{"formula": "Ca1 O8 S2 Sn1", "sg": "P-3m1, No. 164", "xc": "DFT (r2SCAN)", "atomic volume [Å³/atom]": 14.8}
{"formula": "Cr1 F6 Hg3 O2", "sg": "C2/m, No. 12", "xc": "r2SCAN+U+rVV10 shifted to the HSE06 gap", "computed onset energy in excess of the band gap Eg [eV]": 0.04, "direct absorption onset at α = 10 μm⁻¹ [eV]": 3.71, "coefficient of direct absorption for 589 nm light [per μm]": 0.00, "ideal PCE at 0.5 μm absorber thickness (direct transitions only) [%]": 10.5}
{"formula": "Ag1 Al1 O7 P2", "sg": "P21/c, No. 14", "xc": "r2SCAN shifted to the HSE06 gap", "n∞": 1.68, "electronic part of the relative permittivity (εel)": 2.83, "real refractive index (589 nm)": 1.70, "long-wavelength birefringence": 0.012, "optical anisotropy Δn (589 nm)": 0.013, "Abbe value": 77}
{"formula": "I4 K3 Tl1", "sg": "I4/mmm, No. 139", "xc": "r2SCAN shifted to the HSE06 gap + spin-orbit coupling", "n∞": 1.92, "electronic part of the relative permittivity (εel)": 3.69, "real refractive index (589 nm)": 2.02, "long-wavelength birefringence": 0.040, "optical anisotropy Δn (589 nm)": 0.073, "Abbe value": 11}